According to r2SCAN on HSE06 geometries, a complex of a magnesium vacancy and a nitrogen dopant on an oxygen site in Mg1 O1 (charge 0, spin 1/2, about Cs symmetry) (remark: this charge is never the stable one) has a total magnesium spin population of 0.04 electrons, a total nitrogen spin population of 0.69 electrons and a total oxygen spin population of 0.27 electrons.